Simulation summary

formula & symmetry & method & remark & energy of formation [eV per atom] \\
\hline
ordered Si0.5Ge0.5O2 & P-4m2 & DFT (r2SCAN) & doubtful: it includes the strain energy of another functional's geometry & -2.2 \\
Pb3Hg2Te5 & C2/m & DFT (r2SCAN) & - & -0.3 \\
Li2PdIn & F-43m & PW91 & - & -0.5 \\
Mg2InAlO5 & P63/mmc & DFT (PBEsol) & - & -2.5 \\
CuZr & Pm-3m & DFT (r2SCAN) & - & -0.1 \\
SrRuO3 & Imma & SevenNet-l3i5 (machine-learned potential) & - & -1.8 \\
CdZn6Se3Te4 & R3m & DFT-LDA & doubtful: it includes the strain energy of another functional's geometry & -0.5 \\
W3ReS8 & P-6m2 & optB86b-vdW & doubtful: it includes the strain energy of another functional's geometry & -0.8 \\
W2SiGeO8 & Pm & DFT (r2SCAN) & doubtful: it includes the strain energy of another functional's geometry & -2.1 \\
ZrSe2 & P-3m1 & MACE-MPA-0 (machine-learned potential) & doubtful: it includes the strain energy of another functional's geometry & -1.3 \\
In2AlAs3 & I-4m2 & DFT (PBEsol) & - & -0.3 \\
LiPbH3 & Pm-3m & PET-MAD-S 1.6 (machine-learned potential) & - & 0.2 \\
La3TiAl2O9 & Cmmm & WC & doubtful: it includes the strain energy of another functional's geometry & -3.5 \\
Mg2Ti3O8 & P63mc & SevenNet-l3i5 (machine-learned potential) & - & -2.9 \\
BaNi9As5 & P63/mmc & DFT (PBE) & - & -0.5 \\
TiTaMo2 & Fm-3m & revPBE & - & -0.1 \\